{"formula": "Y3Ag2AuMg3", "sg": "Amm2", "xc": "PBEsol", "mean atomic volume [Å³ per atom]": 22.3}
{"formula": "La2GaAlO6", "sg": "R-3", "case": "Zn substitutional on Ga (Zn_Ga), 1 in 4", "xc": "PBE", "a-axis length [Å]": 5.527, "c-axis lattice parameter [Å]": 13.32, "average distance from the dopant site to its 6 nearest neighbors [Å]": 2.070, "change in cell volume per atom [%]": 0.738}
{"formula": "Ta4Pt4S11ClSe4", "sg": "P3m1", "xc": "PBE+D3(BJ)", "mean density of states in a window of roughly ±0.4 eV centred on E_F [states/eV per atom]": 0.410}
{"formula": "Al5GaN6", "sg": "P31m", "xc": "PBEsol", "a-axis length [Å]": 5.412, "c-axis lattice parameter [Å]": 5.029}